First-principles data

Compound; Space group; Case; Method; Result
Al2MgS4; P-42m; -; GGA-PBEsol; static permittivity 7
Rh2TaB4; Immm; +1.5% uniaxial deformation along [001]; HSE06 hybrid DFT; calculated band gap 0.0 eV
InCdAsTe; R3m; -; PET-OMat-S (machine-learned potential); lowest optical phonon at the zone centre (negative if imaginary) 29.98 cm⁻¹
CuAgBa2P2; P-6m2; -; r2SCAN meta-GGA; energy of formation -0.9 eV per atom